Computed values

- MnAgIn$_{2}$Se$_{4}$ (I$\bar{4}$2m, No. 121), P substituting for Se, substituted fraction x = 1/16: r²SCAN+rVV10 density of states within about 0.4 eV of the Fermi energy 0.255 states/eV per atom, spin polarization near the Fermi level -31.10 %, cell spin magnetic moment 18.85 μB, largest atomic spin magnetic moment 4.389 μB